Calculations on the recoil ejection of Si(CH3)2 from the surface of amorphous SiO2 with 4.1 Si-CH3 per nm² (surface-normal impulse toward the vacuum on all of Si(CH3)2, linked to the slab by 2 Si–O bonds, its Si located 2.64 Å below the uppermost atom, 1.45 nm² cell at 0 K) with DFT (r2SCAN) (remark: a learned potential made the glass) yield a mean length of its Si-O bonds to the surface (before the kick) of 1.65 Å, a mean Si-C bond length within the group (before the kick) of 1.85 Å, a mean C-H bond length within the group (before the kick) of 1.09 Å, a total Bader charge of the group before recoil of 1.64 e, a QTAIM charge of the kicked Si atom prior to the kick of 3.00 e and a mean Bader charge on the bonded O neighbors before the kick of -1.62 e.